## NaAg5As2S8 [Pm, no. 6]
M08-HX results
median energy of the optical transitions: 9.249 eV